Task: estimate the DFT-r2SCAN result for the C₇Re₂Sc₅(0 4 1) surface (space group Cmmm, #65).
Answer: work function 3.4 eV

Task: estimate the DFT-r2SCAN result for the Al₄Au₃Si₂Th₂(1 5 0) surface (space group Cmmm, #65).
Answer: work function 4.1 eV

Q: What does DFT-r2SCAN give for the (0001) surface of Sc8CN3 (space group R-3m)?
A: The work function is 4.4 eV.

Q: What does DFT-r2SCAN give for the In₃Pt₄Sr₂(1 5 0) surface (space group Cmce, #64)?
A: The work function is 3.4 eV.

Q: What does DFT-r2SCAN give for the (10-11) surface of MgFe6Ge6 (space group P6/mmm)?
A: The work function is 4.2 eV.

Task: estimate the r2SCAN+rVV10 result for the FeMn₃(0 1 0) surface (space group Immm, #71).
Answer: work function 4.6 eV

Task: estimate the DFT-r2SCAN result for the GaPSr(0 1 0) surface (space group Cmcm, #63).
Answer: work function 1.6 eV

Task: estimate the DFT-r2SCAN result for the (202̄1) face of yuanjiangite (AuSn).
Answer: work function 4.4 eV

Q: What does DFT-r2SCAN give for the (101) surface of BaMg4Ag (space group Pmma)?
A: The work function is 2.8 eV.

Task: estimate the DFT-r2SCAN result for the PdTe₅(1 0 1̄) surface (space group P2/m, #10).
Answer: work function 4.7 eV

Q: What does DFT-r2SCAN give for the (110) surface of Cr2Mn3Ga (space group P4/mmm)?
A: The work function is 4.5 eV.

Task: estimate the DFT-r2SCAN result for the (100) surface of Mn3Ga2Al (space group P4/mmm).
Answer: work function 4.0 eV